Computed values

Ni3PtSb8 [P2/m, No. 10] was studied in r²SCAN, where its mean atomic volume equals 21.9 Å3/atom.
La5Pd2Sb [I4/mcm, No. 140] was studied in r²SCAN, where its mean atomic volume equals 29.8 Å3/atom.